HSEsol gives NiAs-type SnAu an average DOS within approximately ±0.4 eV of the Fermi level of 0.290 states/eV per atom. DFT (PBEsol) predicts that a Sn atom occupying a Ga lattice site in L21 GaCo₂Fe (1 in 8) has an average DOS within approximately ±0.4 eV of the Fermi level of 0.545 states/eV per atom, a spin polarization near the Fermi level of -23.17 %, a total magnetic moment per cell of 40.77 Bohr magnetons and a largest on-site spin moment of 2.800 Bohr magnetons. WC predicts that rhombohedral VTi₇C₄ (R3m, rhombohedral) has an average DOS within approximately ±0.4 eV of the Fermi level of 0.642 states/eV per atom. r2SCAN+SOC predicts that neutral interstitial Sb in trigonal Au₂NiSb₆ (P3̄1m, trigonal) (27-atom cell) has an average DOS within approximately ±0.4 eV of the Fermi level of 0.480 states/eV per atom. TM gives trigonal WNbSi₂C₄ (P3m1, trigonal) an average DOS within approximately ±0.4 eV of the Fermi level of 0.362 states/eV per atom. HSEsol gives SrCa2ZnN (Pmmm) an average DOS within approximately ±0.4 eV of the Fermi level of 0.530 states/eV per atom. hybrid DFT (HSE06) gives trigonal InAuSb (P3m1, trigonal) an average DOS within approximately ±0.4 eV of the Fermi level of 0.447 states/eV per atom. optB86b-vdW predicts that the neutral H interstitial in rhombohedral PdTe (R3̄m, rhombohedral) (28-atom cell) has an average DOS within approximately ±0.4 eV of the Fermi level of 0.510 states/eV per atom.